First-principles data

At the GGA-PBEsol level, K2TlPO4 (Imm2) (+0.75% biaxial strain in the (001) plane) shows a cell volume per atom of 17.3 Å3/atom.
At the BEEF-vdW level, WAlS4 (Cmmm) (remark: without LO-TO splitting) shows a highest optical phonon frequency at Γ of 423 cm^-1.
According to mBEEF, CaCu6As2 (P4/mmm) has an electronic density of states near the Fermi level (within about 0.2 eV) of 0.303 states/eV per atom.
According to PET-OMat-S (machine-learned potential), NpAsS (P4/nmm) (+1.5% biaxial strain in the (001) plane, other dimensions held) has an E_strain of 6.535 meV/atom and a mean biaxial stress (tension positive) of 3.305 GPa.
According to HSE06+D3, CdI2-type silicon disulfide (strained +2.25% in shear between [0001] and [112̄0]) has a calculated minimum direct band gap of 2.893 eV, an E_strain of 0.155 meV/atom and a shear stress of 0.140 GPa.
At the MS1 level, Sr₃B₂O₆ (R3̄c) shows an enthalpy of formation of -2.98 eV atom⁻¹.
At the r2SCAN+D3(BJ) level, Sb₃S₄ (R3̄m) shows a crystallographic density Dx of 4.844 g/cc, a mean nearest-neighbour (NN) spacing of 2.710 Å, a unit cell dimension a of 4.054 Å, a cell length c of 35.66 Å and a S-site bond distance averaged over the first neighbor shell of 2.800 Å.
According to WC, Fe₃Ir (P4/mmm) (+1.2% (001) biaxial strain) has a calculated band gap Eg of 0.00 eV.
According to GGA-PBEsol, Pd₃Co₅ (Pmm2) has an electronic density of states near the Fermi level (within about 0.2 eV) of 0.867 states/eV per atom, a spin polarization around the Fermi energy of -68.76 % and a maximum spin magnetic moment on a single atom of 1.862 Bohr magnetons.
According to r²SCAN, Mn₂Pd₃Ni₃ (Pmmm) has a wavenumber of the lowest-lying optical phonon at the Brillouin zone centre (negative if imaginary) of 117.8 cm^-1.
According to PBEsol+DMFT, VWB₄ (Pmma) has a maximum PM-phase persistent d-shell moment of 0.214 Bohr magnetons, a largest instantaneous d-shell magnetic moment of 1.799 Bohr magnetons and a quasiparticle mass enhancement of 1.153.
At the DD-RSH-CAM level, Sn2SBr2 (R-3m) shows a calculated minimum direct band gap of 1.362 eV.